Simulation summary

Crystal	Case	Method	Remark	O 1s core-level binding energy relative to EF (calibrated against one experimental peak) [eV]
pristine CoSi2(111) terminated by a complete Si–Co–Si triple layer	O atom (in OH; bonded to H, and to Si of the surface) of reacted acetic acid (split into C2H3O (on Co and Si) and OH (on Si)), at a coverage of 0.91/nm²	RPBE ΔSCF on r2SCAN+rVV10 geometries	its lab check passed, but had no case like this; other products may be lower	531.21